Calculated properties

Formula & Space group & System & Theory & Remark & Result \\
\hline
orthorhombic Mo$_{2}$Si$_{6}$Ta & No. 21 & neutral Si-site vacancy (next to 2 Mo, 5 Si and 3 Ta), 36-atom supercell, elemental reference states & HSE06 & doubtful: it includes the strain energy of another functional's geometry & defect formation energy 2.13 eV \\
rhombohedral PS$_{2}$Zr$_{2}$ & No. 166 & Se at the S position, 1 out of 14 & LDA & - & density of states within about 0.4 eV of the Fermi level 0.344 states/eV per atom \\